Calculated properties

monoclinic AlB7N4P4 (#8), 2D sheet, 1-layer | HSE06+D3(BJ) | mean density of states in a window of roughly ±0.2 eV centred on EF 0.041 states/eV per atom
monoclinic sodium lithium ruthenium oxide Na2Li2RuO4 (#12), mercury atom occupying a lithium lattice site, 1 out of 6 | optPBE-vdW (remark: not the ground state) | computed HOMO-LUMO gap 0.000 eV
orthorhombic Sc-Rh compound Sc3Rh (#62), lutetium atom occupying a scandium lattice site (12-fold site), 1 out of 24 | r2SCAN meta-GGA | a 6.663 Å | lattice parameter b 8.505 Å | lattice parameter c 6.062 Å | mean dopant–neighbour distance over the 2 closest atoms 2.715 Å | ΔV/V (per-atom volumes) 0.632 %
monoclinic Sc4AgAuHgAl (#12) | PET-MAD-S 1.6 (machine-learned potential) | average volume per atom 20.2 Å3/atom
ZrAg5 (C2/m) | EAM (force field) | lowest zone-center optical phonon frequency (negative if imaginary) 60.16 1/cm
monoclinic TaTe2 (#12), arsenic atom occupying a tellurium lattice site (site 2 of 3), 1 out of 18 | optB88-vdW (remark: doubtful: it includes the strain energy of another functional's geometry) | substitutional energy 0.43 eV
monoclinic NaOsOCl4 (#12), 2D sheet, 2 ML | r²SCAN+D3(BJ) (remark: doubtful) | magnetic moment per atom 0.07 μ_B/atom
Li2CaI4 (C2/m) | r2SCAN meta-GGA | ΔEf -1.71 eV atom⁻¹
TiRu4Al3 (I4/mmm), neutral Al vacancy (site 2 of 2), 32-atom cell | r2SCAN meta-GGA | mean density of states in a window of roughly ±0.4 eV centred on EF 0.735 states/eV per atom
YNi4Sb2 (P42/mnm) | HSE06 hybrid DFT (remark: doubtful: it includes the strain energy of another functional's geometry) | ΔEf -0.47 eV atom⁻¹
rhombohedral titanium tungsten carbide Ti4W4C5 (#160), hafnium atom occupying a titanium lattice site (3-fold site), 1 out of 8 | r2SCAN meta-GGA | substitutional energy 0.27 eV
tetragonal iron thallium selenide Fe2TlSe2 (#139), (100) surface plane, film 7.2 angstroms in thickness | r2SCAN meta-GGA | specific surface energy 0.40 J/m²
rhombohedral manganese tin indium sulfide MnSnIn4S8 (#160), neutral sulfur self-interstitial, 28-atom supercell, referenced to the pure elements | DFT-LDA (remark: not the ground state; doubtful: it includes the strain energy of another functional's geometry) | E_form 0.33 eV
hexagonal zirconium titanium tungsten silicide Zr3TiWSi3 (#188), neutral titanium antisite on the tungsten site, 32-atom supercell, referenced to the pure elements | DFT (PBEsol) | E_form -1.01 eV
orthorhombic Na2LiBa3SbBi2 (#38) | vdW-DF-cx | ΔEf -0.86 eV atom⁻¹
hexagonal titanium molybdenum nitride TiMo7N8 (#187), carbon atom occupying a nitrogen lattice site (site 4 of 4), with 3.12% carbon | HSE06 hybrid DFT | mean density of states in a window of roughly ±0.4 eV centred on EF 0.341 states/eV per atom
KTaO3 (Pm-3m), Ag substituting for Ta, 25% Ag | r2SCAN meta-GGA (remark: doubtful: the moment doesn't fit the electron count, so bands are partly filled on this k-mesh) | M_tot per cell 1.062 Bohr magnetons | largest atomic spin magnetic moment 0.166 Bohr magnetons
CsCu3S2 (P-3m1), neutral Cu-on-S antisite, 36-atom cell | PBEsol+U | M_tot per cell 1.001 Bohr magnetons | largest atomic spin magnetic moment 0.121 Bohr magnetons
trigonal CdZn2S2Te (#156), (11-20) surface plane, film 4.1 angstroms in thickness | HSE06 hybrid DFT | conduction band minimum below the vacuum level 3.11 eV
auricupride (AuCu3), cobalt atom occupying a copper lattice site, 1 out of 24 | DFT (PBEsol) | mean density of states in a window of roughly ±0.4 eV centred on EF 0.382 states/eV per atom | DOS spin polarization near EF -21.34 % | M_tot per cell 1.013 Bohr magnetons | largest atomic spin magnetic moment 1.299 Bohr magnetons
tetragonal In4PAs2Sb (#121), (100) surface plane, film 12.3 angstroms in thickness | r2SCAN meta-GGA | avg. NN distance rNN 2.635 Å | slab thickness d between the centres of the outermost atoms 9.667 Å | minimum nearest-neighbour distance 2.550 Å
Fe4Co3NiPt4 (Imm2) | DFT (PBEsol) | magnetic moment per atom 1.54 μ_B/atom
trigonal hafnium nickel telluride Hf6NiTe2 (#157), bromine atom occupying a tellurium lattice site, 1 out of 6 | MACE-MPA-0 (machine-learned potential) | substitutional energy 1.64 eV
TaW3S7Te (P1), Br substituting for S (site 3 of 7), 1 in 14 | r²SCAN+D3(BJ) | mean density of states in a window of roughly ±0.4 eV centred on EF 0.188 states/eV per atom
monoclinic zirconium titanium tin selenide ZrTi2Sn2Se10 (#12), 2D sheet, 2 ML | rev-vdW-DF2 | conduction band minimum below the vacuum level 5.68 eV
monoclinic Hg2Zn2STe3 (#8), (010) surface plane, film 6.5 angstroms in thickness | r²SCAN+D4 | ionisation energy 5.61 eV
orthorhombic Sr4Se3Te (#47) | r2SCAN meta-GGA | average volume per atom 32.7 Å3/atom
Hf2Zr4PtAu3Ni2Al6 (Cm) | SevenNet-l3i5 (machine-learned potential) | average volume per atom 17.8 Å3/atom
monoclinic Ga2TeSe (#12), 2D sheet, 1-layer | HSE06+D3(BJ) | conduction-band effective mass 0.19 m_0
Nb2Ir9Rh (P4/mmm), neutral Rh vacancy, 48-atom cell, from the pure elements | r2SCAN meta-GGA | E_form 1.43 eV
rhombohedral Al3PO7 (#160), neutral hydrogen at an interstitial site, 33-atom supercell, referenced to the pure elements | HSE06 hybrid DFT (remark: doubtful: it includes the strain energy of another functional's geometry) | E_form 4.92 eV
tetragonal NaBGeO4 (#82) | mBEEF (remark: doubtful: it includes the strain energy of another functional's geometry) | ΔEf -2.28 eV atom⁻¹